Simulation summary

DFT-HSE06 run on amorphous Al2O3 layer on a bixbyite-structured In2O3(001) substrate, added Cl atom (bonded to 2 Al at 2.19 to 2.43 Å with an angle of 116°; 2.1 Å into the amorphous Al2O3 from the interface) at an O vacancy with added Cl (charge +1; 2.1 Å into the amorphous Al2O3 from the interface) in a stack (remark: one small model of the interface; includes a wider rearrangement of the stack) finished: intrinsic-atomic-orbital (IAO) charge of Cl (ground state) = -0.14 e